First-principles data

| Compound | System | Theory | Remark | Result |
|---|---|---|---|---|
| isolated slab with 6 metal-atom layers built from bulk ferroelectric Pca21 HfO2 in the (001) orientation | bulk P ∥ c, 1×2 cell, 1 × [OH⁻(ads) on the +P face, H⁺(ads) on the −P face] per 52 Å² cell | PBEsol on r2SCAN+rVV10 geometries | not checked against measurements; includes the effect of the field from its faces' net charge; rough, as the bare film leaves this phase | energy of reaction of the pristine film with H2O, per charge pair formed on its faces (negative if exothermic) 0.261 eV |
| isolated slab with 6 metal-atom layers built from bulk ferroelectric Pca21 ZrO2 in the (001) orientation | polar axis c, with 1 × (O added as a peroxide) on each face per 27 Å² cell, faces named by its polarization as cut | HSE06 on r2SCAN+rVV10 geometries | not checked against measurements; the film left that phase as it relaxed, and what it became depends on the search; rough, as the bare film leaves this phase | energy change on O2 uptake by the bare film to form peroxide, per oxygen atom added (negative if favored) 0.064 eV |